Computed values

With r2SCAN ΔSCF on HSE06 geometries, we obtain for a Si atom (bonded to 2 O at 1.62 Å, 1 N at 1.70 Å and 1 Si at 2.39 Å; bonded to the added N; 0.9 Å into the Si from the interface) at a regular Si-Si bond with added NH (charge 0; 1.4 Å into the Si from the interface) in a stack of model 2 of the SiO$_2$/Si(001) interface (remark: atoms' shifts narrowly missed their lab check; one small model of the interface; the frozen core made Si's shifts 12% too large in test molecules) a Si 2p binding energy minus its mean over interior atoms of the silicon without the defect of 2.14 eV.
With r2SCAN+rVV10, we obtain for a 5-atom Ag cluster on bare β-Si$_3$N$_4$(0001) (most stable flat-lying geometry) (remark: the surface is metastable, as it has a lower form; the flat form isn't level) a minimum Ag-Ag interatomic distance in the cluster of 2.73 angstrom, a nearest-neighbour distance to surface N of 2.18 angstrom, a q$_B$(cluster) of 1.07 e, a cluster net spin magnetic moment from Hirshfeld analysis of 0.4 Bohr magnetons and a cluster–support adhesion energy, E$_{adh}$ (gas-phase cluster fixed in the adsorbed geometry as reference, positive for binding) of 9.18 eV.
With transition-state theory on optB88-vdW//r2SCAN+rVV10, we obtain for the reaction O-H* + MoO2Cl2 → O-MoO2Cl* + HCl at a full inhibitor layer of bis(dimethylamino)dimethylsilane (bound by SiMe2(NMe2)2 + H* → SiC4H12N* + C2H7N; 0.7 per nm²) on methyl-terminated amorphous SiO$_2$ with residual OH (2.8 Si-CH$_3$ and 1.4 OH per nm²), a model of SiOCH (1.45 nm² supercell, gas pressure 10 Pa) (remark: not checked against measurements; one patch of a glass that a learned potential made; the slab may have a lower form; with estimated vibrations) an Arrhenius activation energy at 400 °C, relative to the adsorbed state of 0.99 eV, a log10 of the forward rate constant from the adsorbed state (s⁻¹) at 400 °C of 5.1, a base-10 logarithm of the reverse rate coefficient in s⁻¹ at 400 °C of 8.5, an Arrhenius activation energy for desorption of the gaseous product at 400 °C of 0.29 eV, a lg(k$_{des}$/s⁻¹) for gaseous product desorption, T = 400 °C of 12.7 and a log10 of the reactive sticking probability at 400 °C of -7.6.
Calculations on cleavage of hydrogen from surface-bound CH$_3$CH$_2$CH$_2$CH$_3$, with CH$_3$CH$_2$CH$_2$CH$_2$ and H both staying adsorbed, on NbSi$_2$(10$\bar{1}$2) terminated by silicon with harmonic transition-state theory on rev-vdW-DF2 (remark: this method missed its lab check on barriers; the surface itself rearranges) yield a log₁₀ of the forward rate constant k$_f$ (s⁻¹) at 200 °C of 0.2, a log₁₀ of the forward rate constant k$_f$ (s⁻¹) at 300 °C of 2.2, a log₁₀ of the forward rate constant k$_f$ (s⁻¹) at 400 °C of 3.6, a 300 °C reverse rate constant per site at unit coverages, log10(k/s⁻¹) of 0.0 and a log10 of the fraction of gas-phase collisions with the surface that lead to reaction at 300 °C of -10.0.